Computed values

Al2O3(0001) (α phase, clean surface), surface Al atom (bonded to 3 O, and to Cl of the adsorbate; 0.7 Å above the adsorbate-free surface's top heavy atom) beside intact adsorbed WOCl4, at a coverage of 0.73/nm²
functional: HSE06 ΔSCF on r2SCAN+rVV10 geometries
remark: its lab check passed, but had no case like this; partly dissociated, with a bond stretched by over 18%; at best metastable, as a reacted form is lower; a bond of the surface opens
core-level Al 2p3/2 binding-energy shift (relative to the substrate's own line): 0.72 eV